Simulation summary

Within harmonic transition-state theory on optB88-vdW//rev-vdW-DF2, the reaction CH3C(CH)OH* → CH3C(CH)O* + H* on Si-terminated MnP-type RhSi(011) (axes b < a < c) (remark: the same calculation in rev-vdW-DF2 missed its lab check on barriers) is found to have a log10(kf/s⁻¹) at 200 °C of 7.6, a log10(kf/s⁻¹) at 300 °C of 8.4, a log10(kf/s⁻¹) at 400 °C of 8.9 and a lg(k_rev/s⁻¹) at 300 °C, site-normalised, unit coverages of 1.0.
Within DFT-r2SCAN, Cu(Ti) Σ11 (332)/[1-10] symmetric tilt grain boundary, fcc Cu host with Ti at the boundary (on a Cu site at a distance of 0.7 Å from the grain boundary plane, 1 solute atom per 1.20 nm² of boundary) (remark: this method missed its lab check) is found to have an impurity segregation energy with respect to the substitutional position in bulk Cu (negative = attractive) of -0.10 eV.